DFT results

Compound  Symmetry  System  Theory  Remark  Result
InGaZnO4 (amorphous, quench rate = 270 K/ps)  -  Ga atom (bonded to 4 O; 3.50 Å from the defect) at an O vacancy (charge 0; the missing O was bonded to 2 In and 1 Ga; nearest metals In at 1.7 Å, In at 1.8 Å, Ga at 2.4 Å, Ga at 3.5 Å and In at 3.7 Å)  r²SCAN  not checked against measurements; a learned potential made the glass; includes a lasting rearrangement of the glass; with the core hole its sign may differ  initial-state gallium 1s core-electron binding energy minus its mean value in the film without defects -0.08 eV; Ga 1s BE shift (initial state only, same atom, defective minus pristine) 0.15 eV
a Si dangling bond (backed by two Ge and one O) near the interface of HfO2/SiO2 on Si0.75Ge0.25(001) strained to Si  -  0.4 Å into the Si0.75Ge0.25 from interface 4, the lower (001) face of Si0.75Ge0.25 against SiO2, total charge 0, reaction: among the atoms of Si-Cl + H2O, a step that breaks Si-Cl and forms Si-O, Hf-Cl and Cl-H  r²SCAN  one path at one site in one model; the reactants have a lower arrangement; not checked against measurements  energy of the reaction's starting structure, taking the isolated uncharged passivated site plus H2O in vacuum as zero 0.21 eV
BuSH adsorbed on fluorinated monoclinic HfO2(-111), with 18.3 F per nm²  -  coverage 0.76 per nm², intact  r2SCAN+rVV10  the surface is metastable, as it has a lower form; a bond of the surface opens  net atoms-in-molecules (Bader) charge on the adsorbate 0.17 e; vacuum level shift upon adsorption -0.62 eV
amorphous SiO2 with 4.1 OH per nm²  -  reaction O-[C4H12NSi]* + WF6 → O-WF5* + [C4H12NSi]F at a full inhibitor layer of bis(dimethylamino)dimethylsilane (bound by SiMe2(NMe2)2 + H* → SiC4H12N* + C2H7N; 2.1 per nm²), less one molecule per cell,, 1.45 nm² cell, gas at 10 Pa  transition-state theory on HSE06-D3(BJ)//r2SCAN+rVV10  not checked against measurements; one patch of a glass that a learned potential made; the reference layer relaxed to a lower form; the slab has a lower form; with estimated vibrations  decadic logarithm of the rate coefficient in s⁻¹ for reaction out of the adsorbed state at 400 °C -5.6
hcp ruthenium  #194  V_Ru-Ni_Ru complex, in the lowest form on its migration path  r²SCAN  a rival form or path lies close; the same calculation in PBEsol missed its lab check  Ω_rel -6.3 Å³
hydroxylated rutile SnO2(110), with 4.7 terminal OH and 4.7 bridging OH per nm²  -  reaction O-H* + SnCl4 → O-SnCl3* + HCl (first ligand exchange), 1.29 nm² cell  RPBE//r2SCAN+rVV10  r2SCAN+rVV10 missed its lab check on barriers; a higher saddle may lie on the way; no saddle was found; sensitive to the slab's thickness  activation energy from the adsorbed state 0.40 eV; overall reaction barrier, maximum energy rise from any state to a subsequent state, including product desorption 0.94 eV
β-Si3N4(0001) with 6.0 Cl and 6.0 NH per nm²  -  recoil ejection of NH from the surface, kick along the outward normal to the group NH as a whole, which has 2 N-Si bonds to the surface and whose N lies 1.88 Å below the highest atom, 1.50 nm² cell at 0 K, one trajectory after a recoil of 11.86 eV  r2SCAN molecular dynamics  -  net restoring force F acting on the recoiling NH at 150.34 fs -0.13 eV/Å; net restoring force F acting on the recoiling NH at 190.84 fs -0.10 eV/Å; net restoring force F acting on the recoiling NH at 222.34 fs -0.05 eV/Å
reaction Ir(EtCp)(cod)(g) + 81/2 H2O2(g) → Ir(s) + 15 CO2(g) + 51 H2O(g)  -  cod: 1,5-cyclooctadiene  RPBE//rev-vdW-DF2  this method missed its lab check, putting depositions too far uphill  electronic energy of reaction -128.81 eV; ΔG at 200 °C with each gas at 1 bar -145.81 eV; ΔG at 300 °C with each gas at 1 bar -149.16 eV; ΔG at 400 °C with each gas at 1 bar -152.43 eV
cubic aluminum phosphide  -  As_Al, charge +2, no free-carrier scattering  HSE06 (partly with r2SCAN force constants) + T-matrix and Boltzmann transport  the same calculation in r2SCAN missed its lab check on dopants that give free carriers; the defect's scattering is probably a little low  lattice contribution to the thermal conductivity at 300 K with 1 × 10¹⁷ defects per cm³ 105 W/(m·K); k_L (300 K, defect conc. 1e18 cm⁻³) 104 W/(m·K); κ_ph (T = 300 K, n_def = 1 × 10¹⁹ cm⁻³) 95.9 W/(m·K); phonon thermal conductivity at 300 K and a defect density of 1 × 10²⁰ cm⁻³ 60.3 W/(m·K); phononic thermal conductivity at 300 K with 1 × 10²¹ defects per cubic centimetre 22.6 W/(m·K)
bixbyite indium oxide  -  Cu_In, in its lowest form at each charge  HSE  the supercell may bias an open shell's anisotropy; not checked against measurements  ΔE^f (q = -1, E_F = E_v, hydrostatic, ΔV/V_0 = -1.5%) -48 meV; ΔE^f (q = -1, E_F = E_v, hydrostatic, ΔV/V_0 = +1.5%) 40 meV; formation energy shift for q = -1 at E_F = E_V under -2% in-plane biaxial strain on (001), energetically preferred orientation -127 meV; formation energy shift for q = -1 at E_F = E_V under +2% in-plane biaxial strain on (001), energetically preferred orientation -26 meV; strain-induced shift in formation energy for the lowest-energy defect orientation, uniaxial stress along [110], -1% strain, q = -1, E_F = E_VBM -61 meV; strain-induced shift in formation energy for the lowest-energy defect orientation, uniaxial stress along [110], +1% strain, q = -1, E_F = E_VBM -31 meV
cleavage of the Ge–Si bond by aqueous F⁻ in the Ge(SiH3)(OH)2-SiH3 cluster model of SiGe  -  4 further explicit waters, etchant at 1 mol/L, associative path  B3LYP-D4/C-PCM  this method missed its lab check; ωB97M-V's barriers for Ge and SiGe are far above those from measured etch rates  increase in Gibbs energy at 25 °C across the pair of points setting the barrier in ωB97M-V 137.9 kJ/mol
gas-phase reaction Mo(acac)3 + H2 → MoH(acac)2 + Hacac  -  acac: acetylacetonato  ωB97M(2)//PBE0-D3(BJ)  not checked against measurements  ΔH(298 K) of reaction 199.7 kJ/mol